| Compound | Space group | System | Theory | Remark | Result |
|---|---|---|---|---|---|
| clean (-111)-oriented monoclinic HfO<sub>2</sub> surface | - | Cl atom (bonded to Si; Cl-Si 2.12 Å) of intact adsorbed SiCl4, coverage 0.76 per nm² | HSE06 ΔSCF on r²SCAN+rVV10 geometries | not checked against measurements; at best metastable, as a reacted form is lower | Cl 2p3/2 binding energy shift relative to Cl bonded to Si in gas-phase SiCl<sub>4</sub> -2.94 eV |
| tetragonal elemental magnesium | I4/mmm, tetragonal | - | DFT (r2SCAN) | not checked against measurements; in this method it relaxed into a higher symmetry; the lattice has imaginary phonons at 295 K in one or more functionals | total Fermi surface area, summed over both spins 37.5 Å⁻²; ⟨v<sub>F</sub>⟩ 13.0 ×10⁵ m/s; density of states at the Fermi level 0.426 states/(eV atom) |
| freestanding rutile-type TiO<sub>2</sub> (P42/mnm) nanosheet with (001) faces and a thickness of 12 cation layers | - | bare | one-shot HSE06 on r²SCAN+rVV10 orbitals and geometries | not checked against measurements; one-shot gaps come out too wide in this compound; the k-mesh can miss a band edge | electron affinity referenced to the mean vacuum level of the two surfaces 2.84 eV; computed E<sub>gap</sub> (counting any surface states) 4.05 eV |
| gaseous Cu(OtBu) | - | name: (tert-butoxo)copper | ωB97M-V without VV10//ωB97X-D3(BJ) | - | dipole moment μ 3.70 D |